First-principles data

Crystal & Symmetry & Functional & Remark & Energy relative to the composition-weighted average of Sb$_{2}$Se$_{2}$Te and Sb$_{2}$S$_{2}$Te in their R-3m forms [meV per atom] \\
\hline
Sb2SeSTe & P2/m & HSE06 hybrid DFT & doubtful: it includes the strain energy of another functional's geometry & 0.392 \\